formula; system; method; remark; bulk-referenced IP on the positive side of the polarization [eV]; bulk-referenced ionization potential of the negatively polarized surface [eV]
a free-standing (001) film of 3 cation layers cut from polar orthorhombic (Pca21) Hf0.5Zr0.5O2; polar axis c, Hf and Zr in alternate planes, 1×2 cell, with 1 × (O²⁻ added on the positive face and O²⁻ taken off on the negative face) per 53 Å² cell; HSE06 on r²SCAN+rVV10 geometries; "this method missed its lab check; it may have no barrier to the lower form; only metastable; the k-mesh can miss a band edge"; 9.32; 8.49